DFT results

Q: What does PET-OMAD-S+D3(BJ) (machine-learned potential) give for SnInPSe [No. 156]?
A: The energy of formation is -0.2 eV per atom.

Task: estimate the SevenNet-0 (machine-learned potential) result for β-BaZrP<sub>2</sub>O<sub>8</sub>.
Answer: energy of formation -2.9 eV per atom